At the DFT-r2SCAN level, an N dangling bond with three Ga back bonds close to the interface of Al2O3 on (0001) GaN (1.1 Å into the GaN from interface 2, the N face, (000-1), of GaN against Al2O3, total charge +1, reaction: among the atoms of N-H + H on an anion, a step that breaks N-H and O-H and forms N-H, Al-O and O-H) (remark: one path at one site in one model; a more direct path may be much lower; not checked against measurements) shows an energy of the transition state measured from the separated neutral dangling bond, H2 gas molecule and hole at the top of the GaN valence band of -2.32 eV.